DFT results

A sheet of SeSn (+3% biaxial strain in its plane) was studied in PBE, where its E_vac − E_CBM equals 3.65 eV. Within HSE06@PBE, a sheet of WMoTe4 is found to have an E_vac − E_CBM of 3.20 eV. A sheet of Hf2S2Se4Zr (+0.75% uniaxial strain in its plane, at right angles to a shortest lattice vector) was studied in r2SCAN (remark: doubtful), where its E_vac − E_CBM equals 4.97 eV. A sheet of SeTeW (+3% biaxial strain in its plane) was studied in PBE (remark: doubtful), where its E_vac − E_CBM equals 3.64 eV. Within r2SCAN, a sheet of MoSTe (remark: doubtful) is found to have an E_vac − E_CBM of 3.49 eV. Within optB88-vdW, a sheet of GeSb2S4 (+1% biaxial strain in its plane) (remark: doubtful) is found to have an E_vac − E_CBM of 5.21 eV. A sheet of InGaSeTe (+2.4% biaxial strain in its plane) was studied in PBE0@PBE (remark: doubtful), where its E_vac − E_CBM equals 4.03 eV. Within LDA, a sheet of MgP2S6Sn is found to have an E_vac − E_CBM of 4.04 eV.